With r2SCAN+rVV10, we obtain for Ca₃La₂UP₆ [C2/m] a heat of formation of -1.44 eV/atom.
Calculations on Rb₃Mn₂Se₄ [C2/c] with r2SCAN+rVV10 yield a heat of formation of -1.17 eV/atom.
Calculations on CaCuO2 [P21/m] with r2SCAN yield a heat of formation of -1.91 eV/atom.
Calculations on RbCrP₂Se₄S₃ [C2] with r2SCAN+rVV10 yield a heat of formation of -0.61 eV/atom.
Calculations on Y2Cu2Ag [Cmmm] with r2SCAN yield a heat of formation of -0.27 eV/atom.
With r2SCAN, we obtain for Hf5Zr5Sb6 [Amm2] a heat of formation of -0.64 eV/atom.
Calculations on NiRhVS4 [Imma] with r2SCAN yield a heat of formation of -0.79 eV/atom.
With r2SCAN, we obtain for La2Ni3AuGa4 [P-4m2] a heat of formation of -0.59 eV/atom.